First-principles data

## CrMoCN (P-3m1), neutral Mo vacancy (next to 6 C), 32-atom cell, from the pure elements
PET-OMAD-S (machine-learned potential) results
energy of formation: 4.53 eV

## V<sub>3</sub>P (I-4), neutral C interstitial (C<sub>i</sub>), 32-atom cell, from the pure elements
r2SCAN-L results
remark: doubtful: it includes the strain energy of another functional's geometry
energy of formation: 1.11 eV